DFT results

When monoclinic Cs$_2$H$_4$AsPO$_8$ (#6) is calculated with AM05 (remark: doubtful: it includes the strain energy of another functional's geometry), the energy of mixing from CsH2PO4 and CsH2AsO4 in the P21/m structure is 2.575 meV/atom.

We ran PBE on monoclinic Ti$_2$Si$_2$N$_4$SO (#8) (remark: doubtful) and found that its mean electron effective mass is 2.59 m_e.